DFT results

Q: What does r²SCAN give for a (0001)-oriented Ba3(BO3)As surface (P6_3/mmc, no. 194) (terminated by half a plane of As, with Ba beneath)?
A: The filled surface states above valence top is 0.97 eV, the empty surface states below conduction bottom is 0.63 eV and the tensile surface stress averaged over directions is -0.2 N/m.

Q: What does r²SCAN give for a (001)-oriented triclinic Ca5(AsO4)3F apatite surface (CaF-terminated, with As beneath)?
A: The filled surface states above valence top is 1.88 eV, the empty surface states below conduction bottom is 2.50 eV and the tensile surface stress averaged over directions is -1.1 N/m.

Task: estimate the r²SCAN result for a (011)-oriented Y2Si4CN6 surface (P2_1/c, no. 14) (terminated by Y (out of YN), with N (out of YN) and SiC beneath).
Answer: filled surface states above valence top 0.86 eV, empty surface states below conduction bottom 0.94 eV and tensile surface stress averaged over directions -0.6 N/m

Task: estimate the r2SCAN+U result for a (011)-oriented CrVO4-type FeVO4 surface (terminated by 3 O, with O beneath).
Answer: filled surface states above valence top 0.45 eV and tensile surface stress averaged over directions 0.2 N/m